formula  space group  case  theory  net spin on all the Ga atoms [electrons]  net spin on all the In atoms [electrons]  net spin on all the Mg atoms [electrons]  net spin on all the O atoms [electrons]  net spin on all the Zn atoms [electrons]
GaInO4Zn  #10  Zn-on-Ga antisite complexed with Mg at the Zn position, Ga and Zn ordered in rows, charge 0, spin 1/2, about C1 symmetry  DD-PBE0 on HSE06 geometries  -0.01  0.00  -0.01  1.01  0.01